crystal	space group	functional	remark	formation energy [eV/atom]
Pb2 Si3 Sn5	Imm2, no. 44	PBEsol	-	0.2
S4 Se6 Sn5	P3m1, no. 156	PET-OMat-S (machine-learned potential)	doubtful: it includes the strain energy of another functional's geometry	-0.3
Ge1 Si1 Sn2	P-6m2, no. 187	r2SCAN	-	0.1
Mg6SnSiO2	P4/mmm	HSE06	doubtful: it includes the strain energy of another functional's geometry	-1.1
Ba2 Eu1 Sb2	P-3m1, no. 164	r2SCAN	-	-1.2
Co1 F6 Pt1	P-31c, no. 163	PBEsol	-	-1.5
Al1 Mn3 Nb2	Cmmm, no. 65	r2SCAN	-	-0.1
Ge2 Ta1 V1 Zr2	Immm, no. 71	HSE06	-	-0.8
zincblende ZnPo	-	RPA@r2SCAN	-	-0.4
TlTaF6	R-3m	r2SCAN	-	-3.2
A15 V3Pd	Pm-3n	SCAN+rVV10	-	-0.2
Cu3 Ge6 Li1 Na2	R32, no. 155	HSE06	doubtful: it includes the strain energy of another functional's geometry	0.2
Hf4 N4 Ti1 V1	Cm, no. 8	HSE06	-	-1.5
Y2ScIrGa3Sn2	Amm2	vdW-DF	doubtful: it includes the strain energy of another functional's geometry	-0.6
At1 Cl3 Si1	Pmn21, no. 31	PET-MAD-S 1.6+D3(BJ) (machine-learned potential)	-	-1.2
Hf3ZrS6Se2	C2/m	rev-vdW-DF2	-	-1.6